compound & symmetry & functional & remark & mean electron mass [m_e] \\
\hline
CdMgF$_4$ & I4$_1$md & mTASK & - & 0.61 \\
CsLi2AsBr6 & R-3 & LDA & - & 0.82 \\
AuBa$_2$As & R$\bar{3}$m & PBEsol & - & 0.23 \\
Al2BNP2 & Cm & vdW-DF2 & - & 0.43 \\
InRb$_3$H$_6$ & Fm$\bar{3}$m & WC & - & 0.33 \\
Sc2SSe2 & Immm & SCAN & - & 0.46 \\
Sr$_2$OBr$_2$ & Ibam & r2SCAN+D3(BJ) & - & 0.35 \\
Ag$_2$SrSe$_2$ & P$\bar{3}$m1 & r²SCAN & - & 0.13 \\
CsClF6 & R-3m & HSE06 & - & 2.19 \\
Au3TeSe3Br & R3m & SCAN & doubtful & 0.19 \\
In$_2$LaRbI$_6$ & R3 & PBEsol & doubtful & 5.53 \\
InGa$_4$Sb$_5$ & Imm2 & LAK & - & 0.03 \\